According to PW6B95-D3(BJ)//ωB97X-D3(BJ), the reactant complex of the gas-phase ligand exchange TiH3Br + SiH4 → TiH4 + SiH3Br (singlet) (remark: not checked against measurements) has an enthalpy at 298 K relative to the separated reactants of -41.7 kJ/mol.
According to ωB97M-V//ωB97X-D3(BJ), the reactant complex of the gas-phase reaction MoCp2 + Si(OOH)(OSiH3)3 → MoH(OOSi(OSiH3)3)Cp2 (triplet; second reactant: a molecular model of a hydroperoxide; surface modeled: silica) (remark: not checked against measurements) has an enthalpy at 298 K relative to the separated reactants of -44.5 kJ/mol.
According to PBE0-D3(BJ)//ωB97X-D3(BJ), the pre-reactive complex for the oxidative addition reaction IrH(CO)3 + CH3CH2I → IrH(C2H5)I(CO)3 in the gas phase (2S+1 = 1) (remark: not checked against measurements) has an enthalpy at 298 K relative to the separated reactants of -43.8 kJ/mol.
According to ωB97M-V//ωB97X-D3(BJ), the pre-reactive complex for gas-phase ligand exchange between GaHF2 and AlH3 to form GaH2F and AlH2F (2S+1 = 1) (remark: not checked against measurements) has an enthalpy at 298 K relative to the separated reactants of -77.6 kJ/mol.
According to PW6B95-D3(BJ)//ωB97X-D3(BJ), an intermediate of the gas-phase protolysis PtCl2(CO)2 + CH3C(O)OH → Pt(CH3C(O)O)Cl(CO)2 + HCl (singlet electronic state, H still bonded to O and Pt newly bonded to O, no other reacting bonds present) (remark: not checked against measurements) has an enthalpy at 298 K relative to the separated reactants of 29.5 kJ/mol.
At the PBE0-D3(BJ)//ωB97X-D3(BJ) level, the product complex of the gas-phase silylation Ru(CH2CHCH2)2(cod) + Si2H6 → Ru(CH2CHCH2)(SiH3)(cod) + SiH3CH2CHCH2 (singlet; cod: 1,5-cyclooctadiene) (remark: not checked against measurements) shows an enthalpy at 298 K relative to the separated reactants of -36.4 kJ/mol.
At the PBE0-D3(BJ)//ωB97X-D3(BJ) level, the reactant complex of the gas-phase ligand exchange Sc(C2H5)2Cl + Zn(C2H5)2 → Sc(C2H5)3 + Zn(C2H5)Cl (singlet) (remark: not checked against measurements) shows an enthalpy at 298 K relative to the separated reactants of -106.1 kJ/mol.
At the ωB97M-V//ωB97X-D3(BJ) level, an intermediate in the gas-phase formation of PtH(GeH3)Cl2(CO) from PtCl2(CO) and GeH4 via oxidative addition (S = 0, new bonds formed and old bonds not yet broken) (remark: not checked against measurements) shows an enthalpy at 298 K relative to the separated reactants of -100.6 kJ/mol.